Calculated properties

baddeleyite (ZrO2), H in an interstitial position, charge 0, spin 1/2, about C1 symmetry, nucleus: Zr with 7 O at 2.13 to 2.26 Å and 1 H at 2.36 Å, with the most spin by PBEsol on HSE06 geometries (remark: hardly checked against measurements for such a metal; this charge is never the stable one; much of the isotropic part may be the PAW potential's error; the isotropic part is numerically unsure by about 3 MHz; the orbital term is left out, and may be large; the isotropic part lacks core polarization) => isotropic ⁹¹Zr hyperfine coupling a 31.5 MHz